HSE06 on r²SCAN geometries run on InGaZnO4 (amorphous, quench rate = 3 K/ps), O atom (of a hydroxyl; neighbours In at 2.12 Å (which has 6 O), In at 2.14 Å (6 O); H at 0.980 Å; 0.98 Å from the defect) at interstitial H (charge +1; as a hydroxyl; nearest metals Ga at 2.5 Å, Ga at 2.5 Å, In at 2.7 Å, In at 2.7 Å and In at 3.0 Å) (remark: such values missed their lab check; a learned potential made the glass) finished: ¹⁷O QCC (C_Q) = -5.91 MHz, ηQ = 0.89
r²SCAN run on amorphous In-Ga-Zn-O (In:Ga:Zn = 1:2:1), O atom (bonded to 2 In and 2 Ga; 2.99 Å from the defect) at interstitial H (charge +1; as a hydroxyl; nearest metals In at 2.5 Å, Ga at 2.5 Å, In at 2.6 Å, Ga at 3.0 Å and Ga at 3.0 Å) (remark: such values missed their lab check; a learned potential made the glass; includes a lasting rearrangement of the glass) finished: ¹⁷O QCC (C_Q) = -2.24 MHz, ηQ = 0.69
HSE06 on r²SCAN geometries run on amorphous In-Ga-Zn-O (In:Ga:Zn = 4:2:3), O atom (bonded to 1 In, 1 Ga and 2 Zn at 1.86 to 2.13 Å), quenched, defect-free, sample ID 6 (remark: such values missed their lab check; a learned potential made the glass; the sign means little, as η is near 1) finished: ¹⁷O QCC (C_Q) = -2.65 MHz
HSE06 on r²SCAN geometries run on amorphous In-Ga-Zn-O (In:Ga:Zn = 1:1:2), O atom (bonded to 1 Ga and 3 Zn; 3.92 Å from the defect) at an O vacancy holding two H (charge +2; as one H on metal and a hydroxyl; the missing O was bonded to 1 In, 1 Ga and 2 Zn; nearest metals In at 2.0 Å, Zn at 2.2 Å, Zn at 2.4 Å, Ga at 2.6 Å and Zn at 3.5 Å) (remark: such values missed their lab check; a learned potential made the glass; includes a lasting rearrangement of the glass) finished: ¹⁷O QCC (C_Q) = -3.13 MHz
LAK on r²SCAN geometries run on amorphous In-Ga-Zn oxide (In:Ga:Zn = 1:3:2), O atom (bonded to 1 In, 1 Ga and 1 Zn at 1.85 to 2.08 Å) (the lower in coupling of 2 such), defect-free, quenched sample 4 (remark: such values missed their lab check; a learned potential made the glass) finished: ¹⁷O QCC (C_Q) = 3.78 MHz
HSE06 on r²SCAN geometries run on amorphous In-Ga-Zn oxide (In:Ga:Zn = 3:1:1), O atom (bonded to 3 In and 1 Zn; 3.65 Å from the defect) at interstitial H (charge +1; as a hydroxyl; nearest metals In at 2.6 Å, In at 2.7 Å, Zn at 2.9 Å, In at 2.9 Å and In at 3.1 Å) (remark: such values missed their lab check; a learned potential made the glass) finished: ¹⁷O QCC (C_Q) = -3.12 MHz
HSE06 on r²SCAN geometries run on amorphous In-Ga-Zn-O (In:Ga:Zn = 2:1:2), O atom (bonded to 2 In and 2 Zn at 1.94 to 2.25 Å), quenched, defect-free, sample ID 2 (remark: such values missed their lab check; a learned potential made the glass) finished: ¹⁷O QCC (C_Q) = 1.91 MHz
LAK on r²SCAN geometries run on amorphous In-Ga-Zn-O (In:Ga:Zn = 5:1:3), O atom (bonded to 1 In, 1 Ga and 2 Zn; 2.69 Å from the defect) at interstitial H (charge -1; as a hydroxyl; nearest metals Zn at 2.4 Å, In at 2.6 Å, In at 2.7 Å, In at 2.7 Å and In at 2.8 Å) (remark: such values missed their lab check; a learned potential made the glass; it may ionize in a larger cell; metals trap two of the electrons, and in HSE06 such forms are almost never as stable as charge +1) finished: ¹⁷O QCC (C_Q) = 2.02 MHz
r²SCAN run on amorphous In-Ga-Zn-O (In:Ga:Zn = 2:2:1), O atom (bonded to 2 In and 1 Ga; 3.38 Å from the defect) at interstitial H (charge -1; as a hydroxyl; nearest metals In at 2.6 Å, Ga at 2.7 Å, In at 2.8 Å, In at 2.9 Å and In at 2.9 Å) (remark: such values missed their lab check; a learned potential made the glass; the structure isn't a minimum in HSE06; metals trap two of the electrons, and in HSE06 such forms are almost never as stable as charge +1; includes a lasting rearrangement of the glass) finished: ¹⁷O QCC (C_Q) = 4.44 MHz, ηQ = 0.36
HSE06 on r²SCAN geometries run on amorphous In-Ga-Zn oxide (In:Ga:Zn = 1:1:4), O atom (bonded to 1 Ga and 3 Zn; 3.46 Å from the defect) at an O vacancy holding one H (charge -1; as H on metal; the missing O was bonded to 4 Zn; nearest metals Zn at 1.5 Å, Zn at 1.7 Å, In at 2.1 Å, Zn at 2.7 Å and Zn at 3.3 Å) (remark: such values missed their lab check; a learned potential made the glass; it may ionize in a larger cell; metals trap two of the electrons, and in HSE06 such forms are almost never as stable as charge +1) finished: ¹⁷O QCC (C_Q) = 2.22 MHz
HSE06 on r²SCAN geometries run on amorphous In2O3, O atom (bonded to 4 In; 2.87 Å from the defect) at interstitial H (charge +1; as a hydroxyl; nearest metals In at 2.6 Å, In at 2.6 Å, In at 2.8 Å, In at 2.8 Å and In at 3.5 Å) (remark: such values missed their lab check; a learned potential made the glass) finished: ¹⁷O QCC (C_Q) = -2.22 MHz
r²SCAN run on non-crystalline Ga-Zn oxide of metal composition Ga:Zn = 1:2, O atom (bonded to 2 Ga and 1 Zn; 3.54 Å from the defect) at interstitial H (charge +1; as a hydroxyl; nearest metals Ga at 2.4 Å, Zn at 2.4 Å, Zn at 2.4 Å, Zn at 2.7 Å and Zn at 2.9 Å) (remark: such values missed their lab check; a learned potential made the glass; includes a lasting rearrangement of the glass) finished: ¹⁷O QCC (C_Q) = 4.62 MHz, ηQ = 0.63
LAK on r²SCAN geometries run on amorphous In-Ga-Zn oxide (In:Ga:Zn = 2:3:1), O atom (bonded to 1 In, 1 Ga and 1 Zn; to 1 In, 2 Ga and 1 Zn without the defect; 3.50 Å from the defect) at interstitial H (charge -1; as a hydroxyl; nearest metals Ga at 2.5 Å, Ga at 2.6 Å, Ga at 2.6 Å, In at 2.9 Å and In at 2.9 Å) (remark: such values missed their lab check; a learned potential made the glass; it may ionize in a larger cell; metals trap two of the electrons, and in HSE06 such forms are almost never as stable as charge +1) finished: ¹⁷O QCC (C_Q) = 2.59 MHz
r²SCAN run on amorphous In-Ga-Zn-O (In:Ga:Zn = 3:1:2), O atom (bonded to 2 In and 1 Zn; 3.23 Å from the defect) at interstitial H (charge +1; as a hydroxyl; nearest metals Zn at 2.3 Å, Zn at 2.3 Å, Zn at 2.5 Å, In at 2.6 Å and In at 2.7 Å) (remark: such values missed their lab check; a learned potential made the glass) finished: ¹⁷O QCC (C_Q) = 4.64 MHz, ηQ = 0.42
HSE06 on r²SCAN geometries run on amorphous In-Ga-Zn-O (In:Ga:Zn = 1:3:6), O atom (bonded to 1 In and 3 Zn; 3.54 Å from the defect) at an O vacancy (charge +2; the missing O was bonded to 1 Ga and 3 Zn; nearest metals Zn at 2.1 Å, Ga at 2.3 Å, Zn at 2.5 Å, Zn at 2.6 Å and Zn at 3.1 Å) (remark: such values missed their lab check; a learned potential made the glass; includes a lasting rearrangement of the glass; the sign means little, as η is near 1) finished: ¹⁷O QCC (C_Q) = -3.15 MHz
r²SCAN run on amorphous In-Ga-Zn oxide (In:Ga:Zn = 1:4:1), O atom (bonded to 2 Ga and 1 Zn; 3.22 Å from the defect) at interstitial H (charge +1; as a hydroxyl; nearest metals In at 2.4 Å, Ga at 2.5 Å, Ga at 2.6 Å, Ga at 2.8 Å and Ga at 3.0 Å) (remark: such values missed their lab check; a learned potential made the glass) finished: ¹⁷O QCC (C_Q) = 4.97 MHz, ηQ = 0.39